DFT results

- Si$_{3}$H$_{8}$* → SiH$_{3}$SiH$_{2}$SiH$_{2}$* + H* reaction on CO-precovered (6.2 CO/nm²) RuSi(110) of CsCl type with Ru/Si termination, 0.97 nm² of surface per periodic cell: harmonic transition-state theory on r2SCAN+rVV10//rev-vdW-DF2 (remark: the same calculation in rev-vdW-DF2 missed its lab check on clean surfaces' barriers; it may split as it lands) log10 of the forward rate constant in s⁻¹ (200 °C) 6.6, log10 of the forward rate constant in s⁻¹ (300 °C) 7.7, log10 of the forward rate constant in s⁻¹ (400 °C) 8.5
- sphalerite-type cadmium telluride, substitutional iodine on the tellurium site, ground-state configuration in each charge state: r2SCAN meta-GGA (remark: not checked against measurements) relaxation volume (charge +1, Fermi level at the valence band top) 14.3 Å³, relaxation volume (charge +1, Fermi level at the conduction band bottom) 27.1 Å³, slope of the formation energy with tensile biaxial strain in the (001) plane (charge +1, Fermi level at the valence band top) -24 meV/%, slope of the formation energy with tensile strain under uniaxial stress along [110] (charge +1, Fermi level at the valence band top) -12 meV/%
- amorphous mixed oxide of indium, gallium and zinc in the atomic proportions 2:3:1, H atom (of a hydroxyl; nearest O at 0.993 and 1.61 Å; its O has Ga at 1.87 Å (which has 4 O), Ga at 2.26 Å (5 O), In at 2.32 Å (6 O)) at interstitial H (charge +1; as a hydroxyl; nearest metals Zn at 2.3 Å, Zn at 2.4 Å, Ga at 2.4 Å, Ga at 2.5 Å and In at 3.0 Å): r2SCAN meta-GGA (remark: such values missed their lab check, which had only other elements; a learned potential made the glass) quadrupole coupling C_Q of ²H 0.199 MHz, field-gradient asymmetry η 0.06
- dissociative ionization of gaseous Cr(CO)$_{4}$(OH$_{2}$) by electron impact to give Cr(CO)$_{4}$ + H$_{2}$O⁺ + 2 e⁻: ωB97M-V//ωB97X-D3(BJ) (remark: not checked against measurements) thermochemical threshold energy at 0 K 13.45 eV